NaZr6C2 (R-3m), interstitial He by r2SCAN => single-atom helium binding energy in the host -0.88 eV, excess volume of the cell with one added He atom over the pristine cell 9.8 Å³, ΔM_tot of the cell on adding one He atom -0.48 μ_B
Al8CO4N4 (P3), He interstitial defect (He_{i}) by r2SCAN => single-atom helium binding energy in the host -0.37 eV, excess volume of the cell with one added He atom over the pristine cell 2.1 Å³, ΔM_tot of the cell on adding one He atom 0.00 μ_B
strontium yttrium aluminum carbide SrY2Al8C8 (P2/m), He interstitial defect (He_{i}) by r2SCAN => single-atom helium binding energy in the host -0.40 eV, excess volume of the cell with one added He atom over the pristine cell 3.0 Å³, ΔM_tot of the cell on adding one He atom 0.00 μ_B
CaTi6C3O6 (P-31m), He interstitial defect (He_{i}) by r2SCAN => single-atom helium binding energy in the host -0.30 eV, excess volume of the cell with one added He atom over the pristine cell 2.4 Å³, ΔM_tot of the cell on adding one He atom 0.00 μ_B
YNi5Si2 (Immm), interstitial He by r2SCAN (remark: in a cell of 16 atoms) => single-atom helium binding energy in the host -2.61 eV, excess volume of the cell with one added He atom over the pristine cell 7.8 Å³
Ca4Hf3Ta2N10 (C2/m), interstitial He by r2SCAN => single-atom helium binding energy in the host -0.43 eV, excess volume of the cell with one added He atom over the pristine cell 1.5 Å³, ΔM_tot of the cell on adding one He atom 0.00 μ_B
KNaLa2TiVO8 (P4mm), He interstitial defect (He_{i}) by r2SCAN => single-atom helium binding energy in the host -0.39 eV, excess volume of the cell with one added He atom over the pristine cell 6.4 Å³, ΔM_tot of the cell on adding one He atom 0.00 μ_B
scandium hafnium nitride ScHf3N5 (Cm), He interstitial defect (He_{i}) by r2SCAN (remark: in a cell of 18 atoms) => single-atom helium binding energy in the host -0.84 eV, excess volume of the cell with one added He atom over the pristine cell 0.8 Å³